crystal  space group  theory  remark  largest spin moment on one atom [μB]
trigonal I6VZr  P-31m  revPBE0  not the ground state  2.591